{"formula": "trigonal B₂Al₄Sb₅As", "sg": "P3m1, no. 156", "xc": "PET-OMAD-S (machine-learned potential)", "isotropic shear modulus μ (Hill approximation) [GPa]": 33.25, "VRH Young's modulus [GPa]": 84.81, "C11 [GPa]": 104.9, "C12 [GPa]": 37.72, "C13 [GPa]": 35.43, "C33 [GPa]": 143.2}
{"formula": "Mn2FeB2", "sg": "Cmmm", "xc": "PET-OMat-S (machine-learned potential)", "isotropic shear modulus μ (Hill approximation) [GPa]": 123.9, "VRH Young's modulus [GPa]": 311.1, "Poisson's ratio from the Hill-averaged bulk and shear moduli": 0.255, "polycrystalline P-wave velocity [km/s]": 7.369, "shear sound speed (polycrystalline) [km/s]": 4.224, "Debye temperature from elastic constants [K]": 672.7}
{"formula": "triclinic Cs₂Be₂Br₃Cl₃", "sg": "P1, no. 1", "xc": "DFT (PBEsol)", "isotropic shear modulus μ (Hill approximation) [GPa]": 4.03, "VRH Young's modulus [GPa]": 10.55, "highest Gamma-point phonon wavenumber of the calculated cell [cm-1]": 612.6, "ΔE_mix vs. C2/m CsBeCl₃ and C2/m CsBeBr₃ [meV atom⁻¹]": -2.807, "Poisson's ratio from the Hill-averaged bulk and shear moduli": 0.308, "polycrystalline P-wave velocity [km/s]": 2.074}
{"formula": "Mg3Sc2Os", "sg": "P4/mmm", "xc": "MACE-MPA-0 (machine-learned potential)", "isotropic shear modulus μ (Hill approximation) [GPa]": 31.34, "VRH Young's modulus [GPa]": 77.90, "C11 [GPa]": 133.7, "C12 [GPa]": 27.20, "C13 [GPa]": 37.30, "C33 [GPa]": 44.73}
{"formula": "orthorhombic HfTi₂Ag₂NiAl₃", "sg": "Amm2, no. 38", "xc": "MACE-MPA-0 (machine-learned potential)", "isotropic shear modulus μ (Hill approximation) [GPa]": 47.51, "VRH Young's modulus [GPa]": 125.0, "Poisson's ratio from the Hill-averaged bulk and shear moduli": 0.315, "polycrystalline P-wave velocity [km/s]": 4.987, "shear sound speed (polycrystalline) [km/s]": 2.591, "Debye temperature from elastic constants [K]": 339.7}
{"formula": "monoclinic HfTi₂PtS₈", "sg": "C2/m, no. 12", "xc": "DFT (PBEsol)", "isotropic shear modulus μ (Hill approximation) [GPa]": 26.69, "VRH Young's modulus [GPa]": 67.08, "Poisson's ratio from the Hill-averaged bulk and shear moduli": 0.257, "polycrystalline P-wave velocity [km/s]": 3.972, "shear sound speed (polycrystalline) [km/s]": 2.273, "Debye temperature from elastic constants [K]": 279.6}
{"formula": "hexagonal Ti₅Ta", "sg": "P6̄2m, no. 189", "xc": "EAM (force field)", "remark": "doubtful: the cell is unstable against strain in DFT", "isotropic shear modulus μ (Hill approximation) [GPa]": 31.75, "VRH Young's modulus [GPa]": 86.86, "C11 [GPa]": 145.4, "C12 [GPa]": 103.9, "C13 [GPa]": 69.75, "C33 [GPa]": 211.1}
{"formula": "monoclinic Cu₃In₂GaTe₆", "sg": "Cm, no. 8", "xc": "PET-OMAD-S (machine-learned potential)", "isotropic shear modulus μ (Hill approximation) [GPa]": 18.13, "VRH Young's modulus [GPa]": 48.31, "highest Gamma-point phonon wavenumber of the calculated cell [cm-1]": 221.2, "ΔE_mix vs. R3m CuGaTe₂ and R3m CuInTe₂ [meV atom⁻¹]": -0.703, "Poisson's ratio from the Hill-averaged bulk and shear moduli": 0.332, "polycrystalline P-wave velocity [km/s]": 3.453}
{"formula": "tetragonal Cs₂NiF₅", "sg": "P4/mmm, no. 123", "xc": "MACE-MPA-0+D3(BJ) (machine-learned potential)", "remark": "doubtful: it relaxed to a cell whose proportions differ from the given one's by over 8%", "isotropic shear modulus μ (Hill approximation) [GPa]": 7.92, "VRH Young's modulus [GPa]": 21.51, "highest Gamma-point phonon wavenumber of the calculated cell [cm-1]": 519.5, "Poisson's ratio from the Hill-averaged bulk and shear moduli": 0.358, "polycrystalline P-wave velocity [km/s]": 2.969, "shear sound speed (polycrystalline) [km/s]": 1.397}
{"formula": "orthorhombic SnSi₅", "sg": "Imm2, no. 44", "xc": "GFN1-xTB (tight binding)", "isotropic shear modulus μ (Hill approximation) [GPa]": 39.91, "VRH Young's modulus [GPa]": 103.4, "Poisson's ratio from the Hill-averaged bulk and shear moduli": 0.296, "Vickers hardness (empirical model) [GPa]": 6.027, "polycrystalline P-wave velocity [km/s]": 6.680, "shear sound speed (polycrystalline) [km/s]": 3.598}
{"formula": "CsCl-type RuSi", "sg": "Pm3̄m, no. 221", "xc": "PET-OMAD-S (machine-learned potential)", "isotropic shear modulus μ (Hill approximation) [GPa]": 113.6, "VRH Young's modulus [GPa]": 295.8, "C11 [GPa]": 455.3, "C12 [GPa]": 146.8, "C44 [GPa]": 92.35, "Poisson's ratio from the Hill-averaged bulk and shear moduli": 0.302}
{"formula": "orthorhombic Ta₃HfC₄", "sg": "Pmmm, no. 47", "xc": "PET-MAD-S 1.6 (machine-learned potential)", "isotropic shear modulus μ (Hill approximation) [GPa]": 144.0, "VRH Young's modulus [GPa]": 362.1, "Poisson's ratio from the Hill-averaged bulk and shear moduli": 0.258, "polycrystalline P-wave velocity [km/s]": 5.607, "shear sound speed (polycrystalline) [km/s]": 3.204, "Debye temperature from elastic constants [K]": 471.2}
{"formula": "CoMn3B2", "sg": "Fmm2", "xc": "MACE-MPA-0 (machine-learned potential)", "isotropic shear modulus μ (Hill approximation) [GPa]": 163.8, "VRH Young's modulus [GPa]": 395.0, "Poisson's ratio from the Hill-averaged bulk and shear moduli": 0.205, "polycrystalline P-wave velocity [km/s]": 7.501, "shear sound speed (polycrystalline) [km/s]": 4.567, "Debye temperature from elastic constants [K]": 731.8}
{"formula": "tetragonal Cu₂HgSiSe₄", "sg": "I4̄2m, no. 121", "xc": "DFT (PBEsol)", "isotropic shear modulus μ (Hill approximation) [GPa]": 25.07, "VRH Young's modulus [GPa]": 67.14, "C11 [GPa]": 92.23, "C12 [GPa]": 60.01, "C13 [GPa]": 59.16, "C33 [GPa]": 84.83}
{"formula": "BaAuIn5", "sg": "P4/mmm", "xc": "HSE06 hybrid DFT", "isotropic shear modulus μ (Hill approximation) [GPa]": 21.20, "VRH Young's modulus [GPa]": 54.58, "C11 [GPa]": 76.32, "C12 [GPa]": 25.93, "C13 [GPa]": 27.05, "C33 [GPa]": 71.99}
{"formula": "InAlTe3", "sg": "Cc", "xc": "DFT (PBEsol)", "isotropic shear modulus μ (Hill approximation) [GPa]": 14.13, "VRH Young's modulus [GPa]": 35.29, "Poisson's ratio from the Hill-averaged bulk and shear moduli": 0.248, "polycrystalline P-wave velocity [km/s]": 2.833, "shear sound speed (polycrystalline) [km/s]": 1.639}
{"formula": "YGa2Cu3O6", "sg": "C2/m", "xc": "DFT (PBEsol)", "remark": "doubtful: it relaxed to a cell whose proportions differ from the given one's by over 8%", "isotropic shear modulus μ (Hill approximation) [GPa]": 48.45, "VRH Young's modulus [GPa]": 131.0, "highest Gamma-point phonon wavenumber of the calculated cell [cm-1]": 694.8, "ΔE_mix vs. R3̄m YCuO₂ and R3̄m GaCuO₂ [meV atom⁻¹]": 51.39, "Poisson's ratio from the Hill-averaged bulk and shear moduli": 0.352, "polycrystalline P-wave velocity [km/s]": 6.026}
{"formula": "rhombohedral Hg₄S₃Te", "sg": "R3m, no. 160", "xc": "DFT-LDA", "isotropic shear modulus μ (Hill approximation) [GPa]": 13.12, "VRH Young's modulus [GPa]": 36.73, "C11 [GPa]": 82.45, "C33 [GPa]": 92.66, "C44 [GPa]": 11.44, "Poisson's ratio from the Hill-averaged bulk and shear moduli": 0.399}
{"formula": "orthorhombic Nb₃Cu", "sg": "Cmmm, no. 65", "xc": "PET-OMAD-S (machine-learned potential)", "isotropic shear modulus μ (Hill approximation) [GPa]": 38.65, "VRH Young's modulus [GPa]": 106.9, "Poisson's ratio from the Hill-averaged bulk and shear moduli": 0.383, "polycrystalline P-wave velocity [km/s]": 4.814, "shear sound speed (polycrystalline) [km/s]": 2.094, "Debye temperature from elastic constants [K]": 278.7}
{"formula": "monoclinic SrZnPtO₄", "sg": "P2/m, no. 10", "xc": "HSE06 hybrid DFT", "isotropic shear modulus μ (Hill approximation) [GPa]": 51.66, "VRH Young's modulus [GPa]": 134.9, "highest Gamma-point phonon wavenumber of the calculated cell [cm-1]": 581.0, "ΔE_mix vs. Cmmm Zn₂PtO₄ and Cmmm Sr₂PtO₄ [meV atom⁻¹]": -29.74, "Poisson's ratio from the Hill-averaged bulk and shear moduli": 0.305, "polycrystalline P-wave velocity [km/s]": 5.091}
{"formula": "Cu2Au2SnPbO4", "sg": "C2", "xc": "DFT (PBEsol)", "isotropic shear modulus μ (Hill approximation) [GPa]": 17.51, "VRH Young's modulus [GPa]": 48.40, "Poisson's ratio from the Hill-averaged bulk and shear moduli": 0.382, "polycrystalline P-wave velocity [km/s]": 3.054, "shear sound speed (polycrystalline) [km/s]": 1.335}
{"formula": "trigonal BaMg₂AsBi", "sg": "P3m1, no. 156", "xc": "PET-MAD-S 1.6 (machine-learned potential)", "isotropic shear modulus μ (Hill approximation) [GPa]": 26.55, "VRH Young's modulus [GPa]": 65.12, "C11 [GPa]": 71.35, "C12 [GPa]": 23.42, "C13 [GPa]": 23.66, "C33 [GPa]": 73.05}
{"formula": "orthorhombic Mo₃Ag", "sg": "Cmmm, no. 65", "xc": "PET-OMAD-S (machine-learned potential)", "isotropic shear modulus μ (Hill approximation) [GPa]": 53.44, "VRH Young's modulus [GPa]": 148.0, "Poisson's ratio from the Hill-averaged bulk and shear moduli": 0.384, "polycrystalline P-wave velocity [km/s]": 5.198, "shear sound speed (polycrystalline) [km/s]": 2.253, "Debye temperature from elastic constants [K]": 303.2}
{"formula": "trigonal Sc₃YAl₂N₆", "sg": "P3̄m1, no. 164", "xc": "DFT (PBEsol)", "isotropic shear modulus μ (Hill approximation) [GPa]": 139.3, "VRH Young's modulus [GPa]": 343.0, "C11 [GPa]": 405.6, "C12 [GPa]": 128.7, "C13 [GPa]": 97.40, "C33 [GPa]": 458.1}
{"formula": "orthorhombic Pb₃SnS₂Se₂", "sg": "Cmmm, no. 65", "xc": "DFT-LDA", "isotropic shear modulus μ (Hill approximation) [GPa]": 35.14, "VRH Young's modulus [GPa]": 88.64, "Poisson's ratio from the Hill-averaged bulk and shear moduli": 0.261, "polycrystalline P-wave velocity [km/s]": 3.721, "shear sound speed (polycrystalline) [km/s]": 2.115, "Debye temperature from elastic constants [K]": 238.1}
{"formula": "VPd2Ag", "sg": "P4/mmm", "xc": "PET-OMAD-S (machine-learned potential)", "isotropic shear modulus μ (Hill approximation) [GPa]": 65.01, "VRH Young's modulus [GPa]": 172.8, "C11 [GPa]": 282.8, "C12 [GPa]": 87.91, "C13 [GPa]": 137.3, "C33 [GPa]": 228.6}
{"formula": "trigonal Na₂ThBr₃Cl₃", "sg": "P31m, no. 157", "xc": "PET-OMat-S+D3(BJ) (machine-learned potential)", "isotropic shear modulus μ (Hill approximation) [GPa]": 6.30, "VRH Young's modulus [GPa]": 16.12, "highest Gamma-point phonon wavenumber of the calculated cell [cm-1]": 262.9, "ΔE_mix vs. P3̄1m Na₂ThBr₆ and P3̄1m Na₂ThCl₆ [meV atom⁻¹]": 0.339, "Poisson's ratio from the Hill-averaged bulk and shear moduli": 0.279}
{"formula": "monoclinic BaSeO₃", "sg": "P2₁/m, no. 11", "xc": "PET-OMAD-S (machine-learned potential)", "isotropic shear modulus μ (Hill approximation) [GPa]": 23.98, "VRH Young's modulus [GPa]": 61.33, "Poisson's ratio from the Hill-averaged bulk and shear moduli": 0.279, "polycrystalline P-wave velocity [km/s]": 3.908, "shear sound speed (polycrystalline) [km/s]": 2.164, "Debye temperature from elastic constants [K]": 278.4}
{"formula": "tetragonal BaPbSe₂", "sg": "P4/mmm, no. 123", "xc": "DFT (PBEsol)", "isotropic shear modulus μ (Hill approximation) [GPa]": 23.04, "VRH Young's modulus [GPa]": 59.23, "C11 [GPa]": 77.43, "C12 [GPa]": 45.96, "C13 [GPa]": 13.56}
{"formula": "cubic K₂TiTaO₆", "sg": "Fm3̄m, no. 225", "xc": "SevenNet-l3i5 (machine-learned potential)", "isotropic shear modulus μ (Hill approximation) [GPa]": 81.38, "VRH Young's modulus [GPa]": 208.8, "C11 [GPa]": 297.2, "C12 [GPa]": 91.51, "C44 [GPa]": 69.54, "Poisson's ratio from the Hill-averaged bulk and shear moduli": 0.283}
{"formula": "rhombohedral Ga₅Al₂NAs₆", "sg": "R3m, no. 160", "xc": "DFT (PBEsol)", "isotropic shear modulus μ (Hill approximation) [GPa]": 30.14, "VRH Young's modulus [GPa]": 79.67, "C11 [GPa]": 109.8, "C12 [GPa]": 69.88, "C13 [GPa]": 39.29, "C33 [GPa]": 154.2}
{"formula": "CaMoSe4", "sg": "I41/a", "xc": "PET-OMAD-S (machine-learned potential)", "isotropic shear modulus μ (Hill approximation) [GPa]": 11.14, "VRH Young's modulus [GPa]": 30.42, "C11 [GPa]": 58.94, "C12 [GPa]": 30.73, "C13 [GPa]": 29.36, "C33 [GPa]": 44.85}